Compound  Space group  System  Theory  Remark  Result
triclinic Ti2Ta4Nb5 (023)  P-1  -  r²SCAN  -  WF 4.63 eV
Zr2MoSi2  P4/mbm  (201) surface  r²SCAN  -  surface energy 2.18 J/m^2
tetragonal Ti2Ta3Mo4 (114)  I4/mmm  -  r²SCAN  -  WF 4.20 eV
SrAl2SiO3N2  P212121  -  HSE06  -  computed bandgap 5.26 eV
tetragonal RaAg2S2  I4_1/amd  -  r²SCAN  with most of the surface rearranged  area fraction of {001} facets in the Wulff shape 2 %
AgCd2InS4  Pmn21  -  DD-r2SCANH with spin-orbit coupling  -  computed bandgap 2.30 eV
rhombohedral Sb14Te13Se8  R-3  -  HSE06 with spin-orbit coupling  -  Eg(HSE06) − Eg(HSE06+SOC) 0.33 eV
Cu2ZrIn  Fm-3m  (110) surface  r²SCAN  on (110), with the saddle 0.27 eV below the gas  DFT-r2SCAN reaction barrier for NH3 dissociation starting from the free molecule and clean surface 0.00 eV
monoclinic NbMn2P12  C2/c  -  r2SCAN+rVV10  -  formation energy from the elements -0.41 eV per atom
stannite copper cadmium germanium sulfide  -  -  r²SCAN  -  total magnetic moment per atom 0.00 μB per atom
rhombohedral Ba15Hf16SnO48  R3m  nonmagnetic calculation  r2SCAN0  -  crystal density 8.36 g/cm3
triclinic TbCuW2O8  P-1  -  r²SCAN  -  shear modulus G 48 GPa; Young's modulus 127 GPa